DFT results

Ag₂MgGeSe₂Te₂ (space group P1) by DFT (PBEsol) → density of states within about 0.4 eV of the Fermi level 0.379 states/eV per atom
tungsten diarsenide (WAs₂) (space group C2/m), -1.2% equibiaxial strain in (100) by HSE06 hybrid DFT → calculated band gap 0.00 eV
LaLiCu2Ni2 (space group P-3m1), +1% biaxial strain in the (10-10) plane by r2SCAN meta-GGA → density of states within about 0.2 eV of the Fermi level 0.531 states/eV per atom, energy relative to the unstrained cell 0.981 meV/atom, mean in-plane stress, positive in tension 1.129 GPa
BC2V6 (space group R-3), -0.5% biaxial strain in the (0001) plane by r2SCAN meta-GGA → lattice constant a 4.993 Å, lattice constant c 13.63 Å, density 5.764 g/cm³, mean distance to the nearest neighbour 2.029 Å, shortest distance from B to its first shell of neighbours 2.066 Å, longest distance from B to its first shell of neighbours 2.066 Å
CaYPTe (space group R3m) by AM05+U → calculated smallest direct gap 1.336 eV
Ti₃PtSi₄ (space group Pm), +1.5% [001] uniaxial strain by DFT (PBEsol) → volume 14.5 Å³ per atom
AgCd2AlS4 (space group I-42m) by HSE06 hybrid DFT → calculated smallest direct gap 2.540 eV, shear modulus (Hill average) 20.26 GPa, Young's modulus (Hill average) 54.84 GPa, elastic constant C11 80.13 GPa, elastic constant C12 54.02 GPa, elastic constant C13 54.41 GPa
MnGaNO (space group Pca2₁) by vdW-DF-cx (remark: not the ground state) → largest spin moment on one atom 4.542 μB
CdZr₃O (space group Cmcm) by r2SCAN meta-GGA → density 7.327 g/cm³, mean distance to the nearest neighbour 2.421 Å, lattice constant a 3.381 Å, lattice constant b 11.61 Å, lattice constant c 9.285 Å, mean distance from the Cd site to its 11 nearest neighbours 3.101 Å
BaLa₂MgS₅ (space group I4/mcm) by r2SCAN meta-GGA → energy of formation -2.33 eV per atom
Ta₃Ti₃WIr₅ (space group Cmm2), at 10 gigapascals by r2SCAN meta-GGA → longest distance from Ta to its first shell of neighbours 3.480 Å, change in volume -3.485 %
CsRhS₂ (space group R3̄m) by DFT (PBEsol) → density 5.771 g/cm³, mean distance to the nearest neighbour 2.630 Å, lattice constant a 3.734 Å, lattice constant c 21.44 Å, mean distance from the Cs site to its 6 nearest neighbours 3.311 Å